Computed values

According to r²SCAN, the (20-21) face of WRh₃ (space group P6₃/mmc) has an electron work function of 4.94 eV.
According to r²SCAN, the (104) face of Fe₄Al₃Si (space group P4/mmm) has an electron work function of 4.63 eV.
According to r²SCAN, the (11-20) surface of Hf (space group P6/mmm) has an electron work function of 4.32 eV. Measurements on Hf (P63/mmc) find a work function of 3.53 eV (Richardson plot, bulk metal, thermionic emission).
At the r²SCAN level, the (102) face of HfPt₃ (space group Pmmn) shows an electron work function of 4.83 eV.
According to r2SCAN+rVV10, the (100) surface of Sc2NiSi (space group P21/m) (no spin) has an electron work function of 3.33 eV.
At the r²SCAN level, the (013) face of NiIr₂ (space group Immm) (no spin) shows an electron work function of 5.54 eV.
At the r²SCAN level, the (210) face of V-phase Sc₂AlSi₂ shows an electron work function of 4.36 eV.
According to r2SCAN+rVV10, the (010) face of CsSn₆Te₈ (space group Immm) has an electron work function of 4.46 eV.
According to r²SCAN, the (111) surface of Nb2Si (space group I4/mcm) has an electron work function of 4.02 eV.
At the r²SCAN level, the (123) face of Sc₆Ni₅ (space group Immm) (no spin) shows an electron work function of 3.52 eV.
At the r²SCAN level, the (061) surface of Fe2AlB2 (space group Cmmm) shows an electron work function of 4.58 eV.
At the r²SCAN level, the (101) face of Ti₄MoRe₅ (space group P4/mmm) shows an electron work function of 3.68 eV.